Simulation summary

compound & symmetry & case & functional & computed VBM–CBM gap [eV] \\
\hline
AlZr$_3$N & Cmcm & - & HSE06 & 0.0 \\
GaPd$_2$Y & - & (100)-oriented film, thickness ~7 Å, In replacing the outermost Ga atoms & HSE06 & 0.0 \\
AuCu$_3$Ni$_2$Pt$_6$Co$_4$ & P1 & - & HSE06 & 0.0 \\
Ti3SiC & Pnma & (001) surface, 5.9 Å film & HSE06 & 0.0 \\